Formula, Case, Theory, Result
first-order saddle point on the gas-phase protolysis pathway from SiCl2(NH2)2 + NH3 to SiCl(NH2)3 + HCl, singlet PES, ωB97X-D3(BJ), imaginary frequency magnitude 521 cm^-1; Σq_Hirshfeld (atoms of reactant 1) -0.21 e
"MoI4 + SiH(CH3)3 → MoHI3 + SiI(CH3)3 TS (ligand exchange, gas phase)", reaction in the triplet state, ωB97X-D3(BJ), imaginary frequency magnitude 127 cm^-1; Mo···Si separation in the additional bonding contact between the reactants 2.96 Å; Mayer bond order for the additional inter-reactant Mo-Si bond 0.31; Σq_Hirshfeld (atoms of reactant 1) -0.10 e; total spin population on the atoms of the first reactant 1.98
transition state of the gas-phase abstraction reaction between W(CH3)6 and CH3 to give W(CH2)(CH3)5 and CH4, reaction path with 2S+1 = 2, ωB97X-D3(BJ), imaginary frequency magnitude 1543 cm^-1; Σq_Hirshfeld (atoms of reactant 1) -0.02 e; total spin population on the atoms of the first reactant 0.46
the transition state of the gas-phase ligand exchange HfH2F2 + SiH4 → HfH3F + SiH3F, singlet path, ωB97X-D3(BJ), imaginary frequency magnitude 200 cm^-1; Hf···Si separation in the additional bonding contact between the reactants 2.79 Å; Mayer bond order for the additional inter-reactant Hf-Si bond 0.29; Σq_Hirshfeld (atoms of reactant 1) -0.06 e
"the first transition state in the aqueous cleavage of the Sn-O bond of Sn(OH)3-OGa(OH)2(H2O) (a cluster model of an oxide of In, Ga, Zn or Sn, such as IGZO or ITO) by HF with H3O⁺", "3 further explicit waters, etchant at 1 mol/L, its parts already together, a path on which the metal first binds the new group; at this point: Sn-F forms", B3LYP-D4/C-PCM, imaginary frequency magnitude 75 cm^-1; attack angle relative to the bond to the leaving group 71 °
transition state of the gas-phase protolysis Ir(EtCp)(CO)2 + N2H4 → Ir(NH2NH)(CO)2 + EtCpH, singlet path; EtCpH: 1-ethylcyclopentadiene, ωB97X-D3(BJ), imaginary frequency magnitude 296 cm^-1; Σq_Hirshfeld (atoms of reactant 1) 0.07 e
the transition state of the gas-phase protolysis Ru(C2H5)Cp(CO)2 + CH3CH2OH → Ru(CH3CH2O)Cp(CO)2 + C2H6, singlet path, ωB97X-D3(BJ), imaginary frequency magnitude 1037 cm^-1; Ru···H separation in the additional bonding contact between the reactants 1.86 Å; Mayer bond order for the additional inter-reactant Ru-H bond 0.18; Σq_Hirshfeld (atoms of reactant 1) 0.19 e
"the third transition state in the aqueous cleavage of the Sn-O bond of Sn(OH)3-OZn(OH)(H2O)2 (a cluster model of an oxide of In, Ga, Zn or Sn, such as IGZO or ITO) by H3PO4", "3 further explicit waters, etchant at 1 mol/L, a path on which the metal first binds the new group; at this point: Sn-O breaks", B3LYP-D4/C-PCM, imaginary frequency magnitude 150 cm^-1
"transition state 2 of the Sc(OH)F(H2O)-OSc(OH)2(H2O) + HF2⁻ reaction in aqueous solution (Sc–O scission, cluster model of Sc2O3)", "3 further explicit waters, etchant at 1 mol/L, a path on which the metal first binds the new group; at this point: Sc-F forms", B3LYP-D4/C-PCM, imaginary frequency magnitude 114 cm^-1
transition state of the gas-phase protolysis Ni(EtCp)2 + N2H4 → Ni(NH2NH)(EtCp) + EtCpH, triplet path; EtCpH: 1-ethylcyclopentadiene, ωB97X-D3(BJ), imaginary frequency magnitude 573 cm^-1; Σq_Hirshfeld (atoms of reactant 1) 0.09 e; total spin population on the atoms of the first reactant 1.89
the transition state of the gas-phase ligand exchange MoF5 + BCl3 → MoClF4 + BCl2F, doublet path, ωB97X-D3(BJ), imaginary frequency magnitude 160 cm^-1; Σq_Hirshfeld (atoms of reactant 1) -0.10 e; total spin population on the atoms of the first reactant 0.98
the transition state of the gas-phase ligand exchange PtH(CH3)(CO)2 + SiH4 → PtH2(CO)2 + SiH3CH3, "singlet path, step 1 of 2", ωB97X-D3(BJ), imaginary frequency magnitude 217 cm^-1; Pt···Si separation in the additional bonding contact between the reactants 2.56 Å; Mayer bond order for the additional inter-reactant Pt-Si bond 0.44; Σq_Hirshfeld (atoms of reactant 1) 0.08 e
gas-phase protonolysis transition state [RuOF4 + CH3CH(CH3)OH → RuO(CH3CH(CH3)O)F3 + HF], singlet PES, ωB97X-D3(BJ), imaginary frequency magnitude 772 cm^-1; Σq_Hirshfeld (atoms of reactant 1) -0.14 e
transition state of the gas-phase abstraction Co(acac)2 + Cl → Co(CH3C(O)CHC(CH2)O)(acac) + HCl, quintet path; acac: acetylacetonate, ωB97X-D3(BJ), imaginary frequency magnitude 1044 cm^-1; C···Cl separation in the additional bonding contact between the reactants 2.83 Å; Mayer bond order for the additional inter-reactant C-Cl bond 0.13; Σq_Hirshfeld (atoms of reactant 1) 0.19 e; total spin population on the atoms of the first reactant 3.56
the transition state of the gas-phase protolysis SiFI3 + HI → SiI4 + HF, singlet path, ωB97X-D3(BJ), imaginary frequency magnitude 245 cm^-1; Σq_Hirshfeld (atoms of reactant 1) -0.01 e
transition state of the gas-phase protolysis Rh(EtCp)(cod) + HI → Rh(cod)I + EtCpH, "singlet path; EtCpH: 1-ethylcyclopentadiene, cod: 1,5-cyclooctadiene", ωB97X-D3(BJ), imaginary frequency magnitude 1064 cm^-1; Σq_Hirshfeld (atoms of reactant 1) 0.39 e